Mn6O (P-31m) by r²SCAN → electronic density of states near the Fermi level (within about 0.2 eV) 1.024 states/eV per atom
WVSn2S8 (C2/m), +1.5% uniaxial strain along [010] by GGA-PBEsol → average volume per atom 21.9 A^3/atom
Cd₃SeTe₂ (P3̄m1), at 1 GPa by MACE-MPA-0 (machine-learned potential) → average volume per atom 26.6 A^3/atom
Mn₁₃Sm₂Dy₂C₄ (Cmmm) by GGA-PBE → unit-cell edge length a 12.32 Å, b 12.52 Å, lattice constant c 3.923 Å
Zn₂Hg₂SeTe₃ (R3m) by r²SCAN (remark: doubtful: it includes the strain energy of another functional's geometry) → formation energy -0.37 eV atom⁻¹
AlFeCrSb (P2₁) by r²SCAN → maximum local spin moment 2.589 μ_B
MnAg₂N₂ (P3̄m1) by r²SCAN → electronic density of states near the Fermi level (within about 0.2 eV) 0.235 states/eV per atom, near-E_F spin polarization 38.89 %, maximum local spin moment 2.618 μ_B
LuScTa2O8 (P2), +2.25% uniaxial strain along [001] by GGA-PBE (remark: doubtful) → conduction-band effective mass 2.34 m_0
GaTi₂B (P6₃/mmc), on the lattice of Ti2GaC by GGA-PBEsol → electronic density of states near the Fermi level (within about 0.2 eV) 0.686 states/eV per atom
HgZn5S4Se2 (Cm), +1.5% biaxial strain in the (001) plane by SevenNet-0+D3(BJ) (machine-learned potential) → strain energy per atom 3.477 meV per atom, mean in-plane stress σ_∥ (positive = tensile) 1.697 GPa
ReMoSe₃Te (P3m1), at 6 GPa by r²SCAN → net magnetic moment μ 0.15 μB/atom
GeSiO₄ (C2), -3.6% biaxial strain in the (001) plane, other dimensions held by GGA-PBE → mean nearest-neighbour distance 1.656 Å, shortest Ge nearest-neighbour distance 1.739 Å, longest Ge–neighbour distance in the first coordination sphere 1.758 Å
ZnHgS2 (P-4m2), +1.5% uniaxial strain along [100], other dimensions held by SevenNet-0 (machine-learned potential) → minimum optical phonon frequency ω_min at the Γ point (imaginary modes negative) 51.39 1/cm
Co₅Fe₃B₄ (Amm2) by GGA-PBE → calculated energy band gap 0.00 eV
Mo₃WTe₈ (P6̄m2), +1% uniaxial strain along [1-100] by r2SCAN+rVV10 → calculated lowest direct band-gap energy E_dir 0.889 eV
MoAlC (P31m) by GGA-PBEsol → electronic density of states near the Fermi level (within about 0.2 eV) 0.651 states/eV per atom
B4NPSb2 (R3m) by GGA-PBEsol → density ρ 5.122 g cm⁻³, mean nearest-neighbour distance 1.926 Å, unit-cell edge length a 3.373 Å, lattice constant c 32.75 Å, average B-site bond length (first coordination sphere) 2.039 Å
gadolinium oxytelluride (I4/mmm) by GGA-PBEsol → calculated energy band gap 1.12 eV
In2GaAlN4 (I-4), +4.5% shear strain between [100] and [001] by HSE06@PBE → calculated lowest direct band-gap energy E_dir 1.907 eV
Al₂YLaO₆ (R32) by GGA-PBE → average volume per atom 10.9 A^3/atom
thortveitite-type indium germanate (C2/m), +2.4% uniaxial strain along [001], other dimensions held by PBE+D3 → conduction-band effective mass 0.23 m_0
Bi₂Li₂Se₃S (Imm2) by DFT-LDA → conduction-band effective mass 0.09 m_0
Ni₂LaGe₂ (I4/mmm) by MACE-MPA-0 (machine-learned potential) → formation energy -0.70 eV atom⁻¹
WGeC₂ (P3m1) by GGA-PBE → calculated energy band gap 0.00 eV